DFT results

Within r2SCAN+rVV10, Ba2BiInSe5 (Cmc2_1) is found to have a hole mass (along a) of 0.58 m_e, a hole mass (along c) of 0.65 m_e and a hole mass (along b) of 3.3 m_e.
Within r2SCAN+rVV10, NaPbNpBr6 (P-31c) is found to have a hole mass (along c) of 21 m_e.